We ran DFT (PBEsol) on the (100) surface of MgTaNbO6 (space group P-421m) (9.5 Å film) and found that its surface formation energy is 1.1 J/m^2. When the (100) surface of In3AsSb2 (space group I-4m2) (6.8 Å film) is calculated with DFT (PBEsol), the surface formation energy is 0.5 J/m^2. When the (101) NiCoSi₄ surface (space group P4/mmm, No. 123) (12.3 Å thick film) is calculated with DFT (PBE) (remark: doubtful: it includes the strain energy of another functional's geometry), the surface formation energy is 1.3 J/m^2. We ran DFT (PBEsol) on the (110) Ga₂Cs₂Br₃Cl₃ surface (space group Fmm2, No. 42) (11.3 Å thick film) and found that its surface formation energy is 0.2 J/m^2. When the (110) CsCl-type TiRu surface (10.8 Å thick film) is calculated with DFT (PBEsol), the surface formation energy is 2.8 J/m^2. When the (112̄0) ZnSiN₂ surface (space group R3m, No. 160) (6.1 Å thick film) is calculated with SevenNet-l3i5 (machine-learned potential), the surface formation energy is 1.1 J/m^2. We ran r2SCAN meta-GGA on the (001) CuBaO₂ surface (space group Cmcm, No. 63) (4.0 Å thick film) and found that its surface formation energy is 0.7 J/m^2. We ran DFT (PBE) on the (110) K₆Cl₅Br surface (space group P2/m, No. 10) (7.9 Å thick film) and found that its surface formation energy is 0.4 J/m^2.